DFT results

HSE run on near-interface V_O plus F for SiO2 on Si(001) (interface model 2), 0.8 Å into the Si from interface 1 (remark: one site in one model; the passivant doesn't stay bonded at the defect; this method missed its lab check) finished: isotropic Si-29 hyperfine coupling constant of the atom with the largest spin density, charge state 0 = -223.7 MHz
HSE run on O vacancy with added 2 H near the interface of SiO2 on the polar faces of 4H-SiC, 5.0 Å into the amorphous SiO2 from interface 1, the Si face, (0001), of 4H-SiC against SiO2 (remark: one site in one model; the passivant doesn't stay bonded at the defect; this method missed its lab check) finished: isotropic Si-29 hyperfine coupling constant of the atom with the largest spin density, charge state +3 = -1167.8 MHz
HSE run on V_O+H near the SiO2/Si0.75Ge0.25(001) interface, with the Si0.75Ge0.25 strained to Si, 0.3 Å into the Si0.75Ge0.25 from interface 1 (remark: one site in one model; this method missed its lab check) finished: isotropic Si-29 hyperfine coupling constant of the atom with the largest spin density, charge state 0 = -397.7 MHz
HSE run on H interstitial near the Si(111) interface with Si3N4, 0.6 Å into the amorphous Si3N4 from interface 1, bonded to 1 N at charge +1, bonded to 1 Si at charge -1 (remark: one site in one model; its rebonding leaves an atom further out short of a bond; this method missed its lab check) finished: isotropic Si-29 hyperfine coupling constant of the atom with the largest spin density, charge state 0 = -204.9 MHz